According to PBE+D4, NiAs-type MgTe (P63/mmc) has a bulk modulus of 49 GPa.
At the SevenNet-l3i5 (machine-learned potential) level, HfNb2VO8 (Cmmm) (+0.8% uniaxial strain along [001]) shows a volume of 12 Å³ per atom.
At the SevenNet-l3i5 (machine-learned potential) level, L1₀-ordered AuAg (+1% biaxial strain in the (100) plane) shows an energy relative to the unstrained cell of 1.145 meV/atom and a mean in-plane stress, positive in tension of 1.042 GPa.
According to r2SCAN+SOC, YPb3 (Pm-3m) (at 10 GPa) has a calculated band gap of 0.0 eV. As measured, YPb3 (L1_2, Pm-3m) at ambient pressure has a band gap of 0 eV (a metal, no gap).
According to r2SCAN meta-GGA, NiCl2 (P-3m1) (remark: doubtful: it includes the strain energy of another functional's geometry) has a formation energy of -1.1 eV per atom. Experiment gives NiCl2 (hexagonal, R-3m) a formation enthalpy of -304.8 kJ/mol, or -1.0529 eV/atom (298 K, direct reaction calorimetry).
According to DFT (PBE), CrNiAs (P-62m) (-2.4% biaxial strain in the (0001) plane) has a calculated band gap of 0.0 eV.
At the HSE03 level, Na6Cl5I (Cmmm) shows a calculated band gap of 5.6 eV.
According to PBE+D3(BJ), W3MoS4Se4 (Cm) has a calculated band gap of 0.8 eV.
According to rev-vdW-DF2, HfZrN2 (C2) (remark: doubtful: it includes the strain energy of another functional's geometry) has a formation energy of -2.0 eV per atom.
According to DFT (PBEsol), Fe2CoNi (P2/m) has a density of states within about 0.2 eV of the Fermi level of 0.986 states/eV per atom, a mean Fermi velocity of 2.659 10⁵ m/s, a spin polarisation near the Fermi level of -61.51 % and a largest spin moment on one atom of 2.521 μB.
According to DFT (PBE), Mg3Se2S (Imm2) has a bulk modulus of 49 GPa.
According to MACE-MPA-0 (machine-learned potential), AlB3P4 (P-43m) (+3% uniaxial strain along [111]) has an energy relative to the unstrained cell of 6.670 meV/atom and a uniaxial stress, positive in tension of 5.290 GPa.
According to DFT (PBE), In2GaAlAs4 (Pmm2) has a hole mass (harmonic mean over directions) of 0.080 m_e.
At the DFT (PBEsol) level, ZnSnPSb (Pmm2) shows a formation energy of 0.0 eV per atom.
At the DFT (PBEsol) level, chalcopyrite ZnSiAs2 (I-42d) shows a hole mass (harmonic mean over directions) of 0.152 m_e.
According to DFT-LDA, ZrVSiGe (Pmm2) has a formation energy of -0.5 eV per atom.
According to DFT (PBE), Ru2RhCo (P2/m) has a volume of 13 Å³ per atom.
According to HSE06@PBE, ZnSiN2 (P3m1) (+1% biaxial strain in the (11-20) plane) has a calculated smallest direct gap of 1.942 eV.
According to rigid-ion Morse (force field), Ni4ZnO5 (Immm) (+3% biaxial strain in the (001) plane, other dimensions held) has an energy relative to the unstrained cell of 21.66 meV/atom and a mean in-plane stress, positive in tension of 11.68 GPa.
According to PBE+D4+U, CuBiO2 (P4mm) has a calculated band gap of 0.0 eV.
At the DFT-LDA level, Sn2ZrTiO6 (Amm2) (-0.75% biaxial strain in the (001) plane) shows a calculated smallest direct gap of 1.885 eV.
According to HSE06 hybrid DFT, CdZnSeTe (P3m1) (+2.25% biaxial strain in the (11-20) plane) has a calculated band gap of 1.3 eV.
At the TASK level, zinc blende GaAs (F-43m) (-1% biaxial strain in the (110) plane) shows a calculated band gap of 1.7 eV. When unstrained GaAs (F-43m) is measured, the band gap is 1.42 eV (300 K).
At the SevenNet-l3i5 (machine-learned potential) level, In2GaPAs2 (Cm) (-1% biaxial strain in the (001) plane) shows a lowest optical phonon at the zone centre (negative if imaginary) of 68.35 cm⁻¹.